r²SCAN+rVV10 run on Al (111)/SrBi2O4 (100), lattice match 2 (remark: this method failed a lab check: work of separation) finished: work of separation = 0.505 J/m²